When a (11-20)-oriented Cr1 N1 Si1 Ti1 surface (R3m) (8.7 Å slab) is calculated with DFT (r2SCAN), the ⟨dNN⟩ is 2.114 Å, the slab thickness d between the centres of the outermost atoms is 7.296 Å and the shortest interatomic distance is 1.928 Å. When the (10-11) surface of Au2Sn3 (R-3c) (8.8 Å film) is calculated with DFT (r2SCAN), the ⟨dNN⟩ is 2.732 Å, the slab thickness d between the centres of the outermost atoms is 6.264 Å and the shortest interatomic distance is 2.709 Å.